Computed values

Calculations on CaMg₃Ta₂N₆ (P1) with GGA-PBEsol yield a B0 of 114 GPa.